rev-vdW-DF2//r²SCAN+rVV10 gives the etch step (*Ge)2(*GeH)GeF + HF(g) + NH3(g) → (*Ge)2GeF2 + *GeH2 + NH3(g) (HF breaking the Ge-Ge dimer bond, with NH3 as the proton's relay) on Ge(100)-(2×1):H with one H per dimer atom (A_cell = 1.28 nm²) (remark: not checked against measurements) a co-adsorption energy of both molecules before reaction (negative if bound) of -1.06 eV, a reaction energy (from the separated reactants to the separated products) of -0.54 eV, a reaction energy (from the separated reactants to the adsorbed products, before desorption) of -0.79 eV and a desorption energy of the gaseous product of 0.26 eV.
rev-vdW-DF2//r²SCAN+rVV10 gives the reaction N-H* + SiMe3(NMe2) → N-SiMe3* + HNMe2 (first ligand exchange) on amorphous Si3N4 with 4.3 NH2 and 4.3 NH per nm² (in-plane supercell area 1.16 nm²) (remark: not checked against measurements; one patch of a glass that a learned potential made) an adsorption energy before reaction (negative if bound) of -0.60 eV and a reaction energy (from the separated reactants to the separated products, at the best site found) of -0.53 eV.
PBEsol on HSE06 geometries gives interstitial Zr (Zr_i) in Si-I (charge +1, spin 3/2, about Td symmetry, nucleus: Si with 4 Si at 2.32 to 2.47 Å and 1 Zr at 2.53 Å, 2.53 Å from the atom with the most spin, mean of 4 alike) (remark: the isotropic part lacks core polarization) an isotropic ²⁹Si hyperfine coupling a of -11.4 MHz and an axial ²⁹Si hyperfine coupling b (A∥ = a + 2b) of -0.16 MHz.
HSE06 hybrid DFT gives a substitutional Ge impurity at the Nb site (GeNb) in B-Nb2O5 (space group C2/c, monoclinic) (remark: a charge may not be stable; not checked against measurements) a zero phonon line (electron capture at charge 0) of 3.01 eV, a relaxation energy (electron capture at charge 0) of 1.66 eV, a mean phonon energy (electron capture at charge 0) of 49 meV, a lower bound on the Huang Rhys factor (electron capture at charge 0) of 34.2, a classical barrier to nonradiative capture (electron capture at charge 0) of 0.28 eV and an emission peak if radiative (electron capture at charge 0) of 1.36 eV.
HSE06 on r²SCAN geometries gives a Zn atom (neighbours O at 1.98, 1.98 and 2.00 Å; H at 1.82 Å; nearest metal In at 3.11 Å; 1.82 Å from the defect) at an O vacancy holding two H (charge +1; as two H on metals; the missing O was bonded to 1 In and 3 Zn; nearest metals Zn at 2.0 Å, Zn at 2.1 Å, In at 2.2 Å, Zn at 2.8 Å and Zn at 3.3 Å) in amorphous mixed oxide of indium, gallium and zinc in the atomic proportions 3:1:1 (remark: a learned potential made the glass; the structure isn't a minimum in HSE06; the isotropic part lacks core polarization; this form is never the stable one in HSE06) an isotropic ⁶⁷Zn hyperfine coupling of -19.2 MHz, a principal ⁶⁷Zn hyperfine value (smallest in size) of -4.9 MHz, a principal ⁶⁷Zn hyperfine value (middle in size) of -24.0 MHz and a principal ⁶⁷Zn hyperfine value (largest in size) of -28.7 MHz.
r2SCAN meta-GGA gives Ru at the Σ5 (210)[001] symmetric tilt grain boundary in fcc Rh (substituting for Rh 2.8 Å from the boundary plane, one solute atom per 0.81 nm²) (remark: this method missed its lab check) a segregation energy from a substitutional site in bulk Rh (negative if bound) of -0.01 eV.
PW6B95-D3(BJ)//ωB97X-D3(BJ) gives the reactant complex of the gas-phase reaction CoCp(CO) + Si(OH)(OSiH3)3 → CoH(OSi(OSiH3)3)Cp(CO) (triplet; second reactant: a molecular model of a lone silanol; surface modeled: silica) (remark: not checked against measurements) an enthalpy at 298 K relative to the separated reactants of -48.7 kJ/mol.
scalar-relativistic PBE0 predicts that a single gas-phase pair of neutral Ti and Pt atoms (head-on approach along the lowest potential curve found, at the stated c.m. energy) (remark: not checked against measurements; lacks spin-orbit coupling, which matters here) has a distance of closest approach (at 1 eV) of 1.646 Å, a distance of closest approach (at 3 eV) of 1.591 Å, a distance of closest approach (at 10 eV) of 1.469 Å, a distance of closest approach (at 30 eV) of 1.299 Å and a distance of closest approach (at 100 eV) of 1.069 Å.
HISS predicts that a substitutional Br impurity at the O site (BrO) in alpha-Al2O3 (space group R-3c, rhombohedral) (spin-polarized, total moment 0 μB at charge state +5 and 1 μB at charge state +4) (remark: it has rearranged away from the named sites; one charge is never the lowest (negative U); an unsure charge correction; such values missed their lab check) has a vertical emission energy if radiative (electron capture at charge +5) of 5.29 eV and a vertical photoionization energy (hole release from charge +5) of 4.15 eV.
a collision-limit estimate on PBE0-D3(BJ) gives the gas-phase reaction Ta(CF3)Cl4 → TaCl4 + CF3 (remark: not checked against measurements) a log10 of an upper bound on the high-pressure rate constant in s⁻¹ (200 °C) of -1.6, a log10 of an upper bound on the high-pressure rate constant in s⁻¹ (300 °C) of 2.0 and a log10 of an upper bound on the high-pressure rate constant in s⁻¹ (400 °C) of 4.5.
optB88-vdW//r²SCAN+rVV10 predicts that the reaction [C2H3O2]* + Ru(tmm)(CO)3 → [C2H3O2]Ru(tmm)(CO)2* + CO (Ru(tmm)(CO)3 = tricarbonyl(trimethylenemethane)ruthenium) at a full inhibitor layer of acetic acid (bound by AcOH → C2H3O2* + ½ H2; 6.8 per nm²) on bare cobalt(0001) (in-plane cell area 1.47 nm²) (remark: not checked against measurements; from a constrained structure, not a true saddle) has a transition-state energy (relative to the separated reactants) of 1.48 eV and an activation barrier (from the adsorbed state) of 2.07 eV.
r²SCAN+rVV10 gives monoclinic (P21/c) ZrO2 with Al on 12.5% of cation sites and F on 6.25% of anion sites (fully relaxed, single Zr28Al4O60F4 SQS) an effective coordination number of F of 1.9 and a mean bond length of F of 2.070 Å.
ωB97M-V/SMD//B3LYP-D4 with 12 explicit outer waters plus a DLPNO-CCSD(T) correction found without them gives the reaction [Hf(OH)6]²⁻ + C2H4O2 ⇌ [Hf(C2H3O2)(OH)5]²⁻ + H2O in aqueous solution (ligand, in any protonation state: acetate) (remark: not checked against measurements, and ωB97M-V/SMD's mean absolute error on binding constants is 1.8 log units; a structure keeps a stray imaginary mode) a log10 of the equilibrium constant at 25 °C of 6.9.
Experimentally, BN (F-43m) has a thermal conductivity of 7.4 W/(cm K) (zinc blende, 300 K, highest experimentally achieved). r²SCAN + Boltzmann transport (3- and 4-phonon and isotope scattering) predicts that c-BN (remark: only informally compared with measurements) has a lattice thermal conductivity at 200 K of 1620 W/(m K), a lattice thermal conductivity at 300 K of 814 W/(m K), a lattice thermal conductivity at 400 K of 602 W/(m K) and a lattice thermal conductivity at 600 K of 421 W/(m K).
HSE06 (partly with r²SCAN force constants) + T-matrix and Boltzmann transport predicts that a substitutional Hf impurity at the In site (HfIn) in zincblende InP (space group F-43m, cubic) (defect charge +1, concentration 1e20 cm⁻³, carrier-phonon scattering not included) (remark: the same calculation in r2SCAN missed its lab check on dopants that give free carriers; the defect's scattering is probably a little low) has a mean phonon-defect scattering rate from the force-constant change alone (0.5 THz) of 0.038 ns⁻¹, a mean phonon-defect scattering rate from the force-constant change alone (1 THz) of 0.92 ns⁻¹, a mean phonon-defect scattering rate from the force-constant change alone (1.5 THz) of 8.2 ns⁻¹, a mean phonon-defect scattering rate from the force-constant change alone (2 THz) of 28 ns⁻¹ and a mean phonon-defect scattering rate from the force-constant change alone (3 THz) of 26 ns⁻¹.
GGA-PBEsol predicts that Hf0.5Zr0.5O2:Sc (Pca2₁, 12.5% cation-site substitution, 3.12% of O sites vacant for charge balance) (biaxially strained (-2%) (001) film, one Hf14Zr14Sc4O62 special quasi-random supercell, monodomain state, direction 1 the long axis and direction 3 the polar axis, with P measured from fluorite) (remark: not checked against measurements; the polar phase is strongly distorted; functionals disagree widely) has a piezoelectric constant d33,f of a clamped film (along its normal) of 2.30 pm/V.